Relaxed structures from a DFT study of Mn substituting for Ru at the coincidence interface of RuAl(110) with Ta-terminated WC-type TaN(0001)

They can include metastable forms and reference structures, such as a clean host or a free molecule. Learned potentials proposed many of the starting structures, and made any amorphous part.

A slab (Al72MnN60Ru71Ta80, net moment 11.6 μB), relaxed in r2SCAN with the first 64 atoms held:
284
Lattice="5.9655 8.4365 0 -11.931 8.4365 0 0 0 34.61" pbc="T T F"
N -7.121 5.087 13.635
N -4.138 9.305 13.635
N 0.288 2.91 13.717
N -2.124 4.574 13.695
N 0.577 5.854 13.723
N -4.454 6.329 13.667
N -9.497 6.762 13.686
N 3.271 7.128 13.717
N -1.829 7.568 13.686
N -6.803 8.029 13.68
N 0.858 8.792 13.695
N -9.223 9.69 13.701
N 3.56 10.072 13.723
N -1.472 10.547 13.667
N -6.514 10.981 13.686
N 1.154 11.786 13.686
N -3.82 12.247 13.68
N -8.938 12.615 13.714
N -6.24 13.908 13.701
N -5.955 16.833 13.714
Ta -5.48 4.962 15.148
Ta -7.744 6.663 15.117
Ta -5.074 7.925 15.134
Ta -2.498 9.18 15.148
Ta -4.761 10.881 15.117
Ta -2.091 12.143 15.134
Ta -0.699 1.495 15.214
Ta -3.192 3.158 15.166
Ta -0.463 4.375 15.161
Ta 2.284 5.713 15.214
Ta -2.798 6.119 15.161
Ta -0.21 7.376 15.166
Ta -10.173 8.265 15.16
Ta 2.52 8.593 15.161
Ta -7.499 9.578 15.185
Ta 0.185 10.337 15.161
Ta -9.926 11.238 15.174
Ta -7.19 12.484 15.16
Ta -4.517 13.796 15.185
Ta -6.944 15.456 15.174
Ru -2.602 7.623 17.318
Ru 0.381 11.841 17.318
Ru 0.407 3.446 17.375
Ru -8.766 7.546 17.354
Ru -5.931 7.513 17.41
Ru 3.39 7.664 17.375
Ru -2.948 11.731 17.41
Ru -5.783 11.764 17.354
Ru -8.652 11.877 17.371
Ru -5.669 16.095 17.371
Ru -2.416 3.528 17.461
Ru 0.566 7.746 17.461
Al -7.264 5.331 17.554
Al -4.137 5.532 17.618
Al -1.043 5.674 17.604
Al -4.282 9.549 17.554
Al -10.13 9.738 17.606
Al -1.155 9.75 17.618
Al 1.939 9.892 17.604
Al -7.148 13.956 17.606
Al -1.139 1.342 17.839
Al 1.844 5.56 17.839
Al -7.227 9.692 17.823
Al -4.244 13.91 17.823
Ta -0.691 1.523 6.522
Ta -3.074 3.207 6.514
Ta -0.391 4.473 6.52
Ta -5.459 4.899 6.502
Ta 2.292 5.741 6.522
Ta -2.775 6.161 6.508
Ta -7.848 6.593 6.503
Ta -0.091 7.425 6.514
Ta -5.162 7.856 6.5
Ta -10.237 8.279 6.515
Ta 2.592 8.691 6.52
Ta -2.476 9.117 6.502
Ta -7.551 9.546 6.509
Ta 0.208 10.38 6.508
Ta -4.865 10.811 6.503
Ta -9.938 11.228 6.521
Ta -2.179 12.074 6.5
Ta -7.254 12.497 6.515
Ta -4.569 13.764 6.509
Ta -6.956 15.446 6.521
N 0.303 2.928 7.99
N -2.081 4.614 7.982
N 0.602 5.879 7.988
N -4.464 6.308 7.969
N 3.286 7.146 7.99
N -1.781 7.57 7.975
N -6.851 8.002 7.97
N 0.902 8.832 7.982
N -4.166 9.265 7.967
N -9.24 9.685 7.984
N 3.585 10.097 7.988
N -1.481 10.527 7.969
N -6.555 10.953 7.976
N 1.202 11.788 7.975
N -3.868 12.22 7.97
N -8.944 12.634 7.989
N -1.183 13.483 7.967
N -6.258 13.903 7.984
N -3.572 15.171 7.976
N -5.961 16.852 7.989
Ta -0.691 1.524 9.401
Ta -3.075 3.209 9.39
Ta -0.392 4.474 9.397
Ta -5.456 4.905 9.374
Ta 2.292 5.742 9.401
Ta -2.774 6.166 9.381
Ta -7.841 6.6 9.374
Ta -0.092 7.428 9.39
Ta -5.157 7.863 9.372
Ta -10.232 8.282 9.391
Ta 2.591 8.692 9.397
Ta -2.473 9.124 9.374
Ta -7.545 9.551 9.384
Ta 0.209 10.384 9.381
Ta -4.859 10.818 9.374
Ta -9.936 11.23 9.397
Ta -2.174 12.081 9.372
Ta -7.249 12.5 9.391
Ta -4.562 13.769 9.384
Ta -6.953 15.448 9.397
N 0.299 2.922 10.847
N -2.087 4.61 10.834
N -7.143 5.055 10.811
N 0.6 5.873 10.843
N -4.462 6.313 10.817
N 3.282 7.14 10.847
N -1.784 7.57 10.825
N -6.844 8.014 10.819
N 0.896 8.828 10.834
N -4.16 9.273 10.811
N -9.232 9.688 10.838
N 3.583 10.091 10.843
N -1.479 10.532 10.817
N -6.551 10.957 10.827
N 1.199 11.788 10.825
N -3.861 12.232 10.819
N -8.943 12.635 10.845
N -6.249 13.906 10.838
N -3.568 15.175 10.827
N -5.96 16.853 10.845
Ta -7.831 6.614 12.25
Ta -4.848 10.832 12.25
Ta -0.7 1.511 12.303
Ta -3.09 3.194 12.278
Ta -0.406 4.463 12.286
Ta -5.453 4.913 12.256
Ta 2.282 5.729 12.303
Ta -2.782 6.158 12.267
Ta -0.107 7.413 12.278
Ta -5.145 7.876 12.25
Ta -10.227 8.287 12.277
Ta 2.577 8.681 12.286
Ta -2.47 9.131 12.256
Ta -7.533 9.563 12.28
Ta 0.201 10.377 12.267
Ta -9.938 11.224 12.286
Ta -2.163 12.094 12.25
Ta -7.244 12.506 12.277
Ta -4.55 13.781 12.28
Ta -6.955 15.442 12.286
Al -4.145 3.451 19.601
Ru -5.681 5.508 19.606
Ru -2.641 5.545 19.638
Al -4.174 7.596 19.6
Al -1.154 7.669 19.61
Ru -2.698 9.726 19.605
Ru 0.341 9.761 19.636
Al -1.19 11.813 19.601
Ru 0.362 1.299 19.73
Al -1.109 3.431 19.713
Al 1.813 3.442 19.679
Ru 3.343 5.519 19.732
Ru 0.318 5.559 19.703
Al -10.144 7.587 19.672
Al -7.216 7.599 19.697
Al 1.87 7.649 19.716
Al 4.8 7.661 19.682
Ru -8.699 9.73 19.718
Ru -5.661 9.685 19.664
Ru 3.302 9.776 19.704
Al -7.153 11.806 19.662
Al -4.233 11.818 19.698
Ru -2.679 13.903 19.663
Ru -5.715 13.951 19.716
Al -4.166 5.525 21.743
Ru -2.666 7.632 21.74
Al -1.181 9.74 21.74
Ru 0.316 11.85 21.742
Al -1.159 1.315 21.826
Ru -2.685 3.42 21.751
Ru 0.326 3.425 21.802
Al -7.144 5.504 21.774
Al -1.179 5.525 21.81
Al 1.811 5.53 21.825
Ru -8.652 7.61 21.79
Ru -5.655 7.614 21.759
Ru 0.31 7.637 21.771
Ru 3.308 7.643 21.804
Al -7.151 9.716 21.794
Al -4.16 9.722 21.774
Al 1.796 9.743 21.799
Ru -8.622 11.841 21.776
Ru -5.668 11.828 21.793
Ru -2.673 11.832 21.759
Al -4.171 13.938 21.791
Ru -5.652 16.06 21.797
Al -10.139 9.738 21.865
Al -7.146 13.957 21.853
Al -1.227 3.417 23.843
Al -4.161 3.406 23.881
Al 1.854 3.412 23.862
Ru -5.651 5.514 23.883
Ru -2.685 5.523 23.889
Ru 3.295 5.528 23.928
Al -10.134 7.637 23.908
Al -7.14 7.62 23.88
Al -4.162 7.627 23.862
Al -1.181 7.615 23.875
Al 1.794 7.625 23.895
Al 4.799 7.639 23.913
Ru -8.624 9.728 23.919
Ru -5.652 9.732 23.897
Ru -2.665 9.732 23.879
Ru 0.3 9.737 23.886
Ru 3.29 9.737 23.907
Al -7.155 11.846 23.915
Al -4.157 11.838 23.882
Al -1.179 11.845 23.863
Ru -2.672 13.95 23.893
Ru -5.644 13.95 23.918
Ru 0.309 1.357 23.983
Ru 0.313 5.477 23.959
Al -1.241 1.252 26.03
Ru -2.628 3.408 25.998
Al -7.138 5.506 25.987
Al -4.164 5.511 25.991
Al -1.245 5.572 26.002
Al 1.849 5.565 26.029
Ru -8.617 7.598 25.997
Ru -5.65 7.623 25.978
Ru -2.688 7.65 25.979
Ru 0.302 7.623 25.99
Ru 3.29 7.628 26.007
Al -10.058 9.679 26.026
Al -7.141 9.739 26.009
Al -4.165 9.743 25.988
Al -1.178 9.735 25.982
Al 1.792 9.737 25.995
Ru -8.683 11.849 26.017
Ru -5.641 11.844 25.993
Ru -2.668 11.841 25.982
Ru 0.301 11.841 25.974
Al -7.134 13.953 26.019
Al -4.162 13.952 26
Ru -5.647 16.071 26.01
Mn 0.309 3.407 26.09
Ru 0.321 1.474 28.026
Ru 0.292 5.343 28.02
Al -4.193 3.394 28.062
Ru -5.664 5.516 28.088
Ru -2.724 5.519 28.105
Ru 3.358 5.56 28.124
Al -7.126 7.624 28.082
Al -4.171 7.63 28.075
Al -1.172 7.557 28.068
Al 1.747 7.555 28.087
Al -10.136 7.695 28.084
Al 4.831 7.694 28.095
Ru -8.582 9.732 28.124
Ru -5.634 9.735 28.096
Ru -2.649 9.717 28.084
Ru 0.28 9.714 28.096
Ru 3.219 9.693 28.116
Al -4.146 11.837 28.074
Al -7.115 11.86 28.079
Al -1.186 11.854 28.068
Ru -5.62 13.973 28.115
Ru -2.683 13.97 28.093
Al -1.353 3.384 28.224
Al 1.967 3.43 28.236
